First-principles data

* niobium zirconium titanium nitride NbZr2TiN2 [Amm2]: mBEEF ΔHf -1.2 eV/atom
* Cr-Pt compound CrPt5 [P4/mmm]: PBEsol ΔHf -0.1 eV/atom